Computed values

[Cu(C$_4$H$_4$O$_4$)(H$_2$O)]⁻ dissolved in water, distorted T-shaped, singlet, ligand bound by 2 carboxyl O; ligand, in any protonation state: succinate by B3LYP-D4/C-PCM with no outer waters => min. Cu–O bond length (ligand carboxyl O) 1.937 Å, longest bonded Cu–O(carboxy) distance 2.181 Å, Cu–O(water) bond distance 1.992 Å